Compound & Symmetry & System & Method & Remark & Result \\
\hline
PdAuAgIn & I-4m2 & -3.6% biaxial strain in the (100) plane, other dimensions held & DFT-HSE06 & - & mean density of states in a window of roughly ±0.2 eV centred on EF 0.279 states/eV per atom; average band velocity magnitude at EF 12.78 10⁵ m/s; E_strained − E_unstrained 42.07 meV atom⁻¹; mean in-plane normal stress in the tension-positive convention -12.04 GPa \\
PdGaO2 & R-3m, rhombohedral & - & DFT-r2SCAN & - & calculated band gap Eg 0.0 eV \\
ordered Hf0.5Ti1.5SiC3 & P3m1, trigonal & - & MACE-MPA-0 (machine-learned potential) & - & cell volume per atom 13 A^3/atom \\
Mo3GeSi2 & P4/mmm & - & TM & - & mean density of states in a window of roughly ±0.2 eV centred on EF 1.060 states/eV per atom \\
ordered InP0.8Sb0.2 & Cm, monoclinic & +1% uniaxial strain along [100] & PET-OMAD-S+D3(BJ) (machine-learned potential) & without LO-TO splitting & top zone-centre optical mode 336 cm-1 \\
LaCu2Ga3 & P6/mmm, hexagonal & - & DFT (LDA) & - & mean density of states in a window of roughly ±0.2 eV centred on EF 0.302 states/eV per atom \\
GaAl2P2Sb & I-4m2, tetragonal & at 2 GPa & DFT-HSE06 & - & calculated band gap Eg 1.6 eV \\
ordered Sn0.75Ge0.25O2 & Cmmm, orthorhombic & - & rigid-ion Morse (force field) & - & cell volume per atom 11 A^3/atom \\